Simulation summary

Within GGA-PBEsol, ordered Cs0.5Na0.5I (#129) (remark: doubtful: two programs disagree under PBEsol) is found to have an electron effective mass m* of 0.32 m0.
Within rVV10, S6 Se2 Zr1 (#12) (remark: doubtful) is found to have an electron effective mass m* of 0.26 m0.
Br2 Cl1 In1 Sr1 (#11) was studied in WC, where its electron effective mass m* equals 0.93 m0.
HgMg3Te2Se2 (Cmm2) was studied in r²SCAN, where its electron effective mass m* equals 0.16 m0.
Within AM05, Hg1 Mg1 Te4 Zn2 (#121) is found to have an electron effective mass m* of 0.08 m0.
Within EV93, Br1 I3 Sn1 (#4) (remark: doubtful) is found to have an electron effective mass m* of 1.30 m0.
Within r2SCAN+SOC, Br4 Fr1 K3 (#65) is found to have an electron effective mass m* of 0.38 m0.
S1 Sb2 Zn1 (#160) was studied in GAM, where its electron effective mass m* equals 0.28 m0.
Al4GaN5 (R-3m) was studied in HSE, where its electron effective mass m* equals 0.41 m0.
La1 Rb1 S1 Te1 (#160) was studied in GGA-PBEsol, where its electron effective mass m* equals 0.61 m0.
Mo1 S5 Se1 W2 (#8) was studied in r2SCAN+D3(BJ) (remark: doubtful), where its electron effective mass m* equals 0.64 m0.
Al2 As2 Ga3 Sb3 (#160) was studied in r2SCAN+D3(BJ), where its electron effective mass m* equals 0.10 m0.
Within SCAN+rVV10, Na6 O1 Se2 (#164) (remark: doubtful: the cell isn't fully relaxed) is found to have an electron effective mass m* of 0.25 m0.
Within MS0, Be1 Bi1 O3 (#146) is found to have an electron effective mass m* of 1.75 m0.
Mg1 O4 Se1 (#31) was studied in r²SCAN, where its electron effective mass m* equals 0.51 m0.
Within GGA-PBEsol, Na3 S3 Se1 Ta1 (#8) is found to have an electron effective mass m* of 1.02 m0.
Fe1 Ga12 Ru3 (#38) was studied in r²SCAN, where its electron effective mass m* equals 0.83 m0.
Within r2SCAN+rVV10, S1 Se2 Si2 Te1 (#8) is found to have an electron effective mass m* of 0.67 m0.
Within rev-vdW-DF2+U, Cs1 Mg1 Na1 O2 (#15) is found to have an electron effective mass m* of 0.33 m0.
La2 O2 Pt1 (#139) was studied in LDA (VWN) (remark: doubtful), where its electron effective mass m* equals 0.41 m0.
H6 Ir1 K2 Na1 (#225) was studied in DFT-LDA, where its electron effective mass m* equals 0.46 m0.
Within BEEF-vdW, Au1 Bi1 Ca1 Sr1 (#216) is found to have an electron effective mass m* of 0.29 m0.
Within r²SCAN, Ca1 N2 Pb1 (#122) is found to have an electron effective mass m* of 0.26 m0.
KInMo2O8 (P-3m1) was studied in r²SCAN, where its electron effective mass m* equals 2.76 m0.
Within DFT-LDA, Ba1 O4 Y2 (#227) is found to have an electron effective mass m* of 0.43 m0.
Within HSE06+D3(BJ), Bi1 Sb2 Sc1 Se2 Te4 (#6) is found to have an electron effective mass m* of 0.26 m0.
C1 La2 Se1 (#194) was studied in mBEEF, where its electron effective mass m* equals 0.36 m0.
Within optB86b-vdW, Hf4SSe7 (P3m1) is found to have an electron effective mass m* of 0.46 m0.
Pb3TeO4I2 (Amm2) was studied in GGA-PBEsol, where its electron effective mass m* equals 0.36 m0.
Au2 Cd1 Se3 Si1 Te1 (#8) was studied in r²SCAN, where its electron effective mass m* equals 0.60 m0.
Within HSE, Mg2Zn3O5 (Imm2) is found to have an electron effective mass m* of 0.30 m0.
Within DFT-LDA, Br2 Mg2 Se1 (#164) is found to have an electron effective mass m* of 0.40 m0.